Simulation summary

r2SCAN meta-GGA gives cobalt(II) tellurite (CoTeO3) [Pnma] a magnetic moment of 0.00 Bohr magnetons per atom.
r²SCAN+U+rVV10 gives CuMnVO4 [Cmcm] a magnetic moment of 0.00 Bohr magnetons per atom.
r2SCAN meta-GGA gives LaCo2H6 [Cmmm] a magnetic moment of 0.00 Bohr magnetons per atom.
r²SCAN+rVV10 gives Sn4Mn [I4/mmm] a magnetic moment of 0.70 Bohr magnetons per atom.
r2SCAN meta-GGA gives PbTh [Fm-3m] a magnetic moment of 0.00 Bohr magnetons per atom.
r²SCAN+U+rVV10 predicts that Mo2Ca3O7 [Cc] has a magnetic moment of 0.00 Bohr magnetons per atom.
LAK predicts that ordered Sr1.25Ca0.75Si [Pm] has a magnetic moment of 0.00 Bohr magnetons per atom.
r2SCAN meta-GGA gives O'3-sodium manganese(III) oxide a magnetic moment of 0.00 Bohr magnetons per atom.
r²SCAN+rVV10 gives Hg2ZnTe3 [Cc] a magnetic moment of 0.00 Bohr magnetons per atom.
r²SCAN+rVV10 gives SrPb3S4 [Pm-3m] a magnetic moment of 0.00 Bohr magnetons per atom.
r2SCAN meta-GGA predicts that columbite manganese(II) niobate has a magnetic moment of 0.00 Bohr magnetons per atom.
r²SCAN+rVV10 predicts that Nb5S8 [P312] (remark: the magnetic order is undecided) has a magnetic moment of 0.03 Bohr magnetons per atom.
r2SCAN meta-GGA predicts that TaGe [P213] has a magnetic moment of 0.00 Bohr magnetons per atom.
r2SCAN meta-GGA gives MnFe2Ga3 [P4/mmm] a magnetic moment of 0.00 Bohr magnetons per atom.
r²SCAN+rVV10 gives In3AlSb4 [P-43m] a magnetic moment of 0.00 Bohr magnetons per atom.
r2SCAN meta-GGA predicts that Ga3Ca5 [I4/mcm] (remark: the magnetic order is undecided) has a magnetic moment of 0.02 Bohr magnetons per atom.